Computed values

Within HSE06 hybrid DFT, the (Va_C–Cl_C) defect complex in 4H-SiC (4H polytype, charge +2, spin 1/2, on the quasi-cubic site of C and the quasi-cubic site of C, about C1 symmetry, nucleus: C with 4 Si at 1.87 to 2.04 Å, 3.41 Å from the atom with the most spin) is found to have a ¹³C hyperfine tensor eigenvalue with the smallest absolute value of 35.9 MHz, an intermediate-magnitude principal value of the ¹³C hyperfine tensor of 36.1 MHz, a ¹³C hyperfine principal value Azz (largest in magnitude) of 48.8 MHz and a core contribution to A_iso(¹³C) of -4.02 MHz.